## LiPtTe (F-43m)
r²SCAN with the coupling to phonons results
electronic specific heat coefficient γ calculated with r2SCAN: 5.44 mJ/(mol K²)

## rhombohedral BaO6SnTi2 (R3m, No. 160)
DFT (r2SCAN) results
magnetic moment: 0.00 μB/atom

## HgSeO2F (P21/c)
r²SCAN+rVV10 results
magnetic moment: 0.00 μB/atom

## rhombohedral Ca2NbO6Y (R3, No. 146)
DFT (PBEsol) results
calculated lowest direct bandgap: 3.97 eV

## zinc-blende gallium mononitride (F-43m, No. 216)
hybrid DFT (HSE06) results
calculated lowest direct bandgap: 3.00 eV
ρ_calc: 6.11 g/cm³
energy above the convex hull of competing phases: 9 meV atom⁻¹
experiment: band gap 3.23 eV (cubic, 300 K), density 6.095 g/cm³ (zincblende)

## tetragonal Al3MgRh4 (I4/mmm, No. 139)
DFT (r2SCAN) results
calculated VBM–CBM gap: 0.00 eV

## cubic K3Se4Ta (I-43m, No. 217)
DFT (r2SCAN) results
atomic volume: 32.5 Å³ per atom

## cubic RbCdF3 (Pm-3m)
r²SCAN, of the electrons alone, at long wavelengths results
n: 1.517
n_max − n_min: 0.000

## Fe2P-type GePd2
PBEsol, harmonic results
lowest Γ-point optical phonon frequency (PBEsol, negative if imaginary): 63 cm^-1
highest zone-centre vibrational frequency in PBEsol neglecting LO–TO splitting: 239 cm^-1
lowest cell-doubling zone-boundary phonon frequency from PBEsol (imaginary frequencies given as negative): 33 cm^-1
most negative imaginary-mode wavenumber calculated with the PBEsol functional (0 if none): 0 cm^-1
highest phonon frequency calculated with PBEsol: 272 cm^-1
centroid of the PBEsol phonon density of states: 145 cm^-1

## orthorhombic BrITl2 (Cmcm, No. 63)
hybrid DFT (HSE06) results
calculated lowest direct bandgap: 2.56 eV

## orthorhombic cesium triiodogermanate (Pmn21, No. 31)
HSE06 with spin-orbit coupling results
bandgap calculated using HSE06 with SOC: 1.00 eV
HSE06 spin-splitting energy ΔE at the VBM: 0.000 meV
Rashba parameter at the valence band maximum (HSE06): 0.06 eV Å
uniaxial share of the spin texture around the valence band maximum, calculated with HSE06: 66 %
overall uniaxial spin fraction at the valence band maximum in HSE06: 65 %
HSE06 spin splitting at the conduction band minimum: 90 meV
experiment: CsGeI3 (phase not stated): band gap 1.6 eV (approximate value)

## tetragonal La2O6W (I-42m, No. 121)
DFT (r2SCAN) results
calculated VBM–CBM gap: 4.54 eV